Simulation summary

beta-Si3N4, interstitial titanium diffusion, path: the lowest for long-range travel along one line, charge +2; r²SCAN (remark: not checked against measurements); E_mig: 0.69 eV; volume of migration, defined as +∂E_m/∂p: 0.1 Å³